Computed values

the reaction Pt(CH2)(CH3)2(Cp)* → Pt(CH3)2(Cp)* + CH2* on Pt(111) was studied in r2SCAN+rVV10//rev-vdW-DF2 (remark: the same calculation in rev-vdW-DF2 missed its lab check; an adsorbate's ring lies on the surface, and has nearly left its metal), where its forward activation barrier from the adsorbed reactant equals 0.23 eV.
N-site C complexed with Si-site P in sinoite (Si2N2O) (charge -1, spin 1/2, about C1 symmetry, nucleus: O with 1 Si at 1.63 Å and 1 P at 1.74 Å, 1.74 Å from the atom with the most spin) was studied in r2SCAN on HSE06 geometries (remark: this charge is never the stable one), where its electric quadrupole interaction constant eQV_zz/h of O-17 equals -5.09 MHz and its integrated spin magnetization in the atom's Voronoi volume equals 0.164 electrons.
Within HSE06-D3(BJ)//r2SCAN+rVV10 with a ωB97M-V cluster correction, the etch step (*Si)2(*SiI)SiI + Br(g) → (*Si)2SiIBr + *SiI• (Br• breaking the Si-Si dimer bond) on Si(100)(2×1)-I, one I atop each dimer atom (in-plane supercell area: 1.18 nm2) (remark: r2SCAN+rVV10 missed its lab check on barriers; includes the strain of a crowded layer; semilocal DFT tends to lower or remove radicals' barriers) is found to have an activation barrier relative to the adsorbed state of 0.87 eV and an effective barrier, defined as the largest rise from any state to a later state of 1.11 eV.
Within LC-ωPBE-D3(BJ)/SMD//B3LYP-D4, the aqueous cleavage of the Ti-O bond of Ti(OH)3-OTi(OH)3 (a cluster model of TiO2) by F⁻ (4 further explicit waters, etchant at 1 mol/L, a path on which the metal first binds the new group) (remark: this method missed its lab check; includes the metal's uptake of water; the metal may hold too few waters; forms with a further bridge, which can be much lower, were left out) is found to have a Gibbs free energy of the reactant complex relative to the separated reactants at 25 °C of 6.5 kJ mol⁻¹, a Gibbs free energy of the first transition state (Ti-F bond formation) relative to the separated reactants at 25 °C of 17.3 kJ mol⁻¹, a relative Gibbs energy ΔG of the intermediate (bond uncleaved, incoming non-water group bound to the metal, 25 °C, separated reactants as zero) of -16.2 kJ mol⁻¹, a free energy of the second transition state (Ti–O bond breaking) relative to the isolated reactants at 25 °C of 19.3 kJ mol⁻¹ and a ΔG of the product complex vs. separated reactants (25 °C) of 11.3 kJ mol⁻¹.
Within r2SCAN on HSE06 geometries, O-site S complexed with Si-site Zr in α-quartz SiO2 (P3221, No. 154) (charge +3, spin 1/2, about C1 symmetry, nucleus: O with 1 S at 1.58 Å and 1 Si at 1.74 Å, 1.58 Å from the atom with the most spin) is found to have an electric quadrupole interaction constant eQV_zz/h of O-17 of -9.61 MHz and an integrated spin magnetization in the atom's Voronoi volume of 0.174 electrons.
Zr-site Si complexed with Zr-site Ta in baddeleyite (ZrO2) (charge 0, spin 1/2, about C1 symmetry, nucleus: Si with 3 O at 1.66 to 1.69 Å, part of the defect and with the most spin) was studied in r2SCAN on HSE06 geometries (remark: this charge is never the stable one), where its integrated spin magnetization in the atom's Voronoi volume equals 0.608 electrons.
Within B3LYP-D4/C-PCM, the first transition state in the aqueous cleavage of the Si-O bond of Si(OH)3-OSi(NH2)3 (a cluster model of silicon oxynitride) by acid hydrolysis with H3O⁺ (3 further explicit waters, etchant at 1 mol/L, associative path; at this point: Si-O forms and 2 H transfers) is found to have a Si–O(leaving group) distance of 1.691 angstrom, an imaginary frequency magnitude of 543 cm⁻¹, an incipient Si–O bond length of 1.814 angstrom and an attack angle relative to the bond to the leaving group of 89 °.
O-site B in bixbyite In2O3 (q = +5, off-site relaxation to a geometry resembling B_i + neighboring vacancy) was studied in HSE06, where its interatomic distance between B and the 4th nearest of the oxygen atoms neighboring it or its starting position equals 1.50 angstrom, its B–O bond-stretching force constant (4th closest O atom among the neighbours of B and of its original site) equals 8.7 eV/Å², its boron–indium separation (2 closest In atoms neighbouring B or its initial position) equals 2.69 angstrom, its B–In stretching force constant for the 2 nearest In atoms among the neighbors of B and of its initial site equals 5.0 eV/Å², its B–In distance for the 3rd nearest In atom among the neighbors of B and of its initial site equals 2.73 angstrom and its radial force constant for the 3rd shortest B–In contact (counting In atoms neighbouring B or its unrelaxed site) equals 4.6 eV/Å².
An O vacancy holding one H (charge 0; as H on metal; the missing O was bonded to 1 Ga and 3 Zn; nearest metals Zn at 1.7 Å, Zn at 2.0 Å, Ga at 2.2 Å, Zn at 2.7 Å and Zn at 3.0 Å) in amorphous gallium zinc oxide with an atomic Ga:Zn ratio of 1:1 was studied in HSE06 on r2SCAN geometries (remark: not checked against measurements; a learned potential made the glass; it may ionize in a larger cell; this form is never the stable one in HSE06), where its standard deviation of the full EPR spectrum due to In, Ga and H hyperfine splittings equals 5.1 mT, its rms width of the whole ESR spectrum from In, Ga and H hyperfine coupling with the dominant nucleus omitted equals 4.0 mT and its spin participation number divided by the number of atoms in the cell (N ≈ 160) equals 0.044.
Within r2SCAN, an extra titanium atom in CH2-bridged organosilicate glass (SiCOH) with a CH2 bridge fraction of 0.25 (averaged over cells with only the lowest-energy site of each counted) (remark: not checked against measurements; the glass is a bond-switching model) is found to have a (+2/+1) CTL above the VBM of 1.65 eV and a (+1/0) CTL above the VBM of 3.30 eV.
The recoil ejection of AlF from the surface of restructured form of amorphous Al2O3 with OH, subsequently with OH swapped for F at 5.4/nm² (simulated at 0 K in a 1.11 nm² cell, one trajectory: AlF (2 Al-O and 2 Al-F bonds to the surface, Al 1.39 Å below the highest atom) kicked as a whole along the outward normal with 12.31 eV) was studied in r2SCAN molecular dynamics (remark: a learned potential made the glass), where its angle between the AlF3 velocity and the surface normal at the moment of escape equals 38 °, its in-plane centre-of-mass kinetic energy of the AlF3 group as it comes free equals 0.49 eV, its rovibrational kinetic energy of AlF3 as it clears the surface equals 3.36 eV, its slab kinetic energy as AlF3 clears the surface equals 1.03 eV and its greatest atomic displacement in the substrate at the instant the recoiling AlF3 escapes equals 0.41 angstrom.
Within HSE06 ΔSCF on r2SCAN geometries, a Zn atom (neighbours O at 1.99, 1.99, 2.01 and 2.08 Å; nearest metal Ga at 2.80 Å; 2.92 Å from the defect) at interstitial H (charge +1; as a hydroxyl; nearest metals Ga at 2.5 Å, Ga at 2.5 Å, Zn at 2.9 Å, In at 3.0 Å and In at 4.0 Å) in amorphous mixed oxide of indium, gallium and zinc in the atomic proportions 1:2:1 (remark: not checked against measurements; a learned potential made the glass; includes a lasting rearrangement of the glass; without the cell's charged background, about 0.2 eV higher per unit of positive charge) is found to have an E_B(Zn 2p) − ⟨E_B(Zn 2p, defect-free film)⟩ of 0.28 eV.
Within r2SCAN molecular dynamics, the recoil ejection of TiCl4 from the surface of clean TiN(100) after replacing N with 3 Cl at 2.8 nm⁻² (outward-normal kick to the whole TiCl4 group incl. shared ligands, 1 Ti-N and 4 Cl-Ti bonds to the surface, Ti 0.48 Å below the highest atom, 0.71 nm² cell, 0 K, one trajectory, 8.415 eV recoil) is found to have a Δz of TiCl4 at 19.22 fs of 0.530 angstrom, a Δz of TiCl4 at 41.68 fs of 1.04 angstrom, a Δz of TiCl4 at 66.94 fs of 1.51 angstrom, a Δz of TiCl4 at 100.62 fs of 2.01 angstrom and a Δz of TiCl4 at 139.92 fs of 2.51 angstrom.
Within r2SCAN, an O atom (bonded to 2 Ga and 1 Zn; 3.96 Å from the defect) at an O vacancy with one H 2.0 Å away (charge -1; as H on metal; the missing O was bonded to 2 Ga and 2 Zn; the metals nearest to the vacant site are Ga at 1.5 Å, Zn at 1.6 Å, Ga at 2.0 Å, Zn at 2.7 Å and Zn at 2.8 Å) in amorphous gallium zinc oxide with an atomic Ga:Zn ratio of 2:1 (remark: not checked against measurements; a learned potential made the glass; metals trap two of the electrons; without the cell's charged background, about 0.2 eV higher per unit of positive charge; with the core hole its sign may differ) is found to have an initial-state ΔBE(O 1s) vs. the O mean in the defect-free film of -0.19 eV and an initial-state O 1s core-level shift (CLS) from the same atom's binding energy in the pristine structure of -0.07 eV.
Within a mean-field microkinetic model on rev-vdW-DF2 (worse than guessing on published processes), three-step thermal ALD of Cu on the Cu(111) surface with sequential [CuI]3, CH3CH2I and H2 exposures (doses: 10 Pa for 2 s then 100 Pa for 10 s then 100 Pa for 10 s, with 5 s purges) (remark: this model missed its lab check; growth may be false or begin too cold, as the functionals may put it too far downhill; unlimited, CVD-like growth from an endless supply of gas) is found to have a net growth per cycle of copper at a deposition temperature of 400 °C of 3.8 atoms/nm².
Within harmonic transition-state theory on rev-vdW-DF2, the dissociation of adsorbed CH3CH2I into adsorbed CH2CH2I and H on O-precovered Mo(110) (10.7 O atoms per nm²) (periodic surface cell of 1.12 square nanometres) (remark: this method missed its lab check on clean surfaces' barriers; the layer has a lower arrangement that the search missed; the barrier may be too high, as the path starts above the reactants' lowest state; the layer rearranges into a higher form than its reference, and a lower one may exist; any barrier to entering the layer is left out; further bonds break past the saddle) is found to have a log₁₀ of the reaction probability per gas-surface collision at 300 °C, without blocking by the layer of -3.5.